Computed values

1. barium strontium indium oxide (BaSrIn2O6) [Fm-3m, no. 225]: RPA@r2SCAN formation energy -1.9 eV/atom
2. indium aluminum phosphide (In6AlP7) [I-4m2, no. 119]: r2SCAN meta-GGA formation energy -0.4 eV/atom
3. intermetallic ZrPtPd2 [P4/mmm, no. 123]: DFT (PBEsol) formation energy -0.9 eV/atom
4. ordered W0.5Mo0.5C [Pmm2, no. 25]: r2SCAN+SOC formation energy -0.2 eV/atom
5. CdMg2Se2Te [Cmc21, no. 36]: optB86b-vdW (remark: doubtful: it includes the strain energy of another functional's geometry) formation energy -0.9 eV/atom
6. BrF3Sn2 [Cmcm, no. 63]: DFT (PBEsol) formation energy -1.9 eV/atom
7. Ba2Cd2OP2 [I4/mmm, no. 139]: GAM formation energy -0.6 eV/atom
8. intermetallic Nb4Pt [R-3m, no. 166]: HSE06 hybrid DFT formation energy -0.2 eV/atom